First-principles data

Compound, Symmetry, Functional, Formation energy from the elements [eV atom⁻¹]
Rb6I2BrCl2, "C2/m, monoclinic", r2SCAN+rVV10, -1.77
Sc2Mg2Cu, "I4/mmm, tetragonal", r²SCAN, -0.13